Simulation summary

[r²SCAN+rVV10] AuIr9Zr8Sc2Sb10(010) surface [Cm, No. 8] (remark: may be polar): surface energy γ = 1.86 J m⁻²